| formula | case | functional | remark | isotropic ¹³C hyperfine coupling a [MHz] | axial ¹³C hyperfine coupling b (A∥ = a + 2b) [MHz] |
|---|---|---|---|---|---|
| 4H-SiC | O–O defect pair (O<sub>i</sub>–O<sub>i</sub>), 4H polytype, charge -1, spin 1/2, about C1 symmetry, nucleus: C with 4 Si at 1.86 to 1.90 Å, 2.92 Å from the atom with the most spin | r2SCAN on HSE06 geometries | this charge is never the stable one; in a test radical the isotropic part was over 25% off the all-electron value | 11.5 | 3.66 |